Simulation summary

Within ωB97X-D3(BJ), gaseous CH3SiH2CH2SiH2Cl is found to have a dipole moment μ of 1.85 D.
the oxygen–lanthanum neutral-atom pair in isolation (lowest electronic state located, positive if the negative end points away from La) was studied in scalar-relativistic r²SCAN, where its dipole moment at a separation of 1.2 Å equals -2.56 D, its dipole moment at a separation of 1.3 Å equals -1.98 D, its dipole moment at a separation of 1.4 Å equals -1.18 D and its dipole moment at a separation of 1.5 Å equals -0.25 D.
Within PBE0-D3(BJ), gaseous La(NEtMe)3 is found to have an electric dipole moment of 2.89 D, a HOMO energy level of -5.24 eV, a calculated E_LUMO − E_HOMO of 4.15 eV, a ZPVE of 855.2 kJ mol⁻¹, a standard-state entropy at 298 K of 615 J/(mol K) and a harmonic IR peak position of the most intense band of 2934 cm^-1.
gaseous SiCl2(OH)2 was studied in PBE0-D3(BJ), where its electric dipole moment equals 0.43 D, its HOMO energy level equals -9.19 eV, its calculated E_LUMO − E_HOMO equals 8.59 eV, its ZPVE equals 85.0 kJ mol⁻¹, its standard-state entropy at 298 K equals 345 J/(mol K) and its harmonic IR peak position of the most intense band equals 594 cm^-1.